Simulation summary

Compound, Space group, System, Theory, Remark, Hole effective mass (harmonic mean over directions) [m_e]
zinc gallate spinel, -, -0.8% strain applied along the [001] axis, PBEsol+U, doubtful, 1.710
Pb₃Te₂Br₂, No. 12, -, DFT (PBEsol), doubtful, 0.456
CsKCa₂Sb₂, No. 99, -, MVS, doubtful, 3.011
Sc₂In₂Sb₃F₃, No. 5, -, mTASK, doubtful: the gap is so narrow that the bands may be inverted, 0.393
CsCoS₂, No. 160, constrained to the CsIrS₂ lattice, rVV10, -, 2.345
SrAgTeBr, No. 129, constrained to the SrAgTeCl lattice, PBEsol+D3(BJ), -, 0.434
LaLiF₄, No. 123, -, WC, doubtful, 2.689
Sr2Ca2Sb2S, I4/mmm, -, r²SCAN+rVV10, -, 0.400
Y₂SnTe₄, No. 8, -, GLLB-SC, -, 0.768
CBrN, No. 59, -, HSE06+D3, doubtful, 1.930
BaSnScNbO₆, No. 160, -, hybrid DFT (HSE06), doubtful, 1.099
C₁₈H₁₀Cl₂O₂S₂, No. 2, +0.75% strain applied along the [100] axis, rVV10, doubtful, 4.845